Ta4CuGa (space group P4/mcc) by hybrid DFT (HSE06) → density of states N(E) averaged over approximately EF ± 0.4 eV 0.561 states/eV per atom